Within HSE06 hybrid DFT, an O vacancy near the HfO2/SiO2/Si0.75Ge0.25(001) interface (Si0.75Ge0.25 strained to Si) (0.1 Å into the amorphous SiO2 from interface 1, the upper (001) face of Si0.75Ge0.25 against SiO2, at a site bonded to 2 Si) (remark: one site in one model; one charge is only metastable; this method missed its lab check) is found to have a defect transition level above the valence band of Si0.75Ge0.25 for charge -2 → -1, without lattice relaxation after the transition of 0.83 eV, a structural relaxation energy after vertical charging, q = -2 to q = -1 of 0.37 eV and a ΔQ (-1/-2) of 3.1 amu^½ Å.